First-principles data

## AlB₄N₄P (R3m), +1.2% [112̄0]/[11̄00] shear strain
PET-OMat-S (machine-learned potential) results
frequency of the lowest Γ-point optical mode (negative values denote imaginary frequencies): 152.0 cm-1

## KCuSe (Cmcm)
HSE12s results
frequency of the lowest Γ-point optical mode (negative values denote imaginary frequencies): 37.31 cm-1

## HfTi₃S₃Se₅ (P3m1)
rVV10 results
frequency of the lowest Γ-point optical mode (negative values denote imaginary frequencies): 17.25 cm-1

## strontium carbide (SrC₂) (P4₂/mnm)
r²SCAN+rVV10 results
frequency of the lowest Γ-point optical mode (negative values denote imaginary frequencies): -79.05 cm-1

## LiLuC₂O₆ (R3̄), +0.8% [0001] uniaxial strain
PBEsol results
frequency of the lowest Γ-point optical mode (negative values denote imaginary frequencies): 93.06 cm-1
relative permittivity ε_r (electronic contribution, averaged over directions): 3.057
static refractive index n(0) averaged over directions: 1.748
linear birefringence (e-ray index minus o-ray index): -0.237

## AuIn₂Cu₂Sb (R3̄m)
PET-OMAD-S (machine-learned potential) results
frequency of the lowest Γ-point optical mode (negative values denote imaginary frequencies): 59.27 cm-1

## Al2O3 (P63/mmc)
r²SCAN results
frequency of the lowest Γ-point optical mode (negative values denote imaginary frequencies): 149.4 cm-1
lattice thermal conductivity (κ_xx + κ_yy + κ_zz)/3 at 300 K: 16.45 W m-1 K-1
basal-plane (⊥ c) lattice thermal conductivity at T = 300 K: 16.11 W m-1 K-1
lattice thermal conductivity κ_L along c at 300 K: 17.14 W m-1 K-1
lattice thermal conductivity (κ_xx + κ_yy + κ_zz)/3 at 300 K with one isotope per element: 16.46 W m-1 K-1
experiment: Al2O3 (corundum, R-3c): thermal conductivity = 38.9 W/(m K) (along c, 298 K); Al2O3 (sapphire, R-3c): thermal conductivity = 30.3 W/(m K) (single crystal, in the basal plane); Al2O3 (α, R-3c): thermal conductivity = 36 W/(m K) (298 K, dense)

## RbKS (P4/nmm)
SevenNet-0+D3(BJ) (machine-learned potential) results
frequency of the lowest Γ-point optical mode (negative values denote imaginary frequencies): 51.08 cm-1

## CoPtBr₆ (R3̄)
HSE06 results
frequency of the lowest Γ-point optical mode (negative values denote imaginary frequencies): 64.14 cm-1

## bismuthinite (bismuth sulfide), +1.2% [010]/[100] shear strain
rVV10 results
frequency of the lowest Γ-point optical mode (negative values denote imaginary frequencies): 16.66 cm-1

## Cd₂Zn₂S₃Se (R3m)
PET-OMAD-S (machine-learned potential) results
frequency of the lowest Γ-point optical mode (negative values denote imaginary frequencies): 35.16 cm-1
lattice thermal conductivity (κ_xx + κ_yy + κ_zz)/3 at 300 K: 8.279 W m-1 K-1
basal-plane (⊥ c) lattice thermal conductivity at T = 300 K: 9.227 W m-1 K-1
lattice thermal conductivity κ_L along c at 300 K: 6.383 W m-1 K-1
lattice thermal conductivity (κ_xx + κ_yy + κ_zz)/3 at 300 K with one isotope per element: 8.601 W m-1 K-1

## Zn2TiO4 (Imma)
HISS results
frequency of the lowest Γ-point optical mode (negative values denote imaginary frequencies): 65.99 cm-1

## zirconia (ZrO₂) (P4₂/nmc)
PBEsol results
frequency of the lowest Γ-point optical mode (negative values denote imaginary frequencies): 117.5 cm-1
lattice thermal conductivity (κ_xx + κ_yy + κ_zz)/3 at 300 K: 5.486 W m-1 K-1
basal-plane (⊥ c) lattice thermal conductivity at T = 300 K: 6.122 W m-1 K-1
lattice thermal conductivity κ_L along c at 300 K: 4.215 W m-1 K-1
lattice thermal conductivity (κ_xx + κ_yy + κ_zz)/3 at 300 K with one isotope per element: 5.506 W m-1 K-1
experiment: thermal conductivity = 3 W/(m K) (tetragonal (Y-TZP), ceramic, yttria-stabilised), thermal conductivity = 3 W/(m K) (tetragonal, ceramic, yttria-stabilised (Y-TZP))

## In₄NAs₂P (R3m)
r²SCAN results
frequency of the lowest Γ-point optical mode (negative values denote imaginary frequencies): 35.17 cm-1

## K₅NaO₂Po (P4/mmm)
r²SCAN+D3(BJ)-ATM results
frequency of the lowest Γ-point optical mode (negative values denote imaginary frequencies): 69.91 cm-1

## YLiO₂ (P6₃/mmc)
MACE-MPA-0 (machine-learned potential) results
frequency of the lowest Γ-point optical mode (negative values denote imaginary frequencies): 16.18 cm-1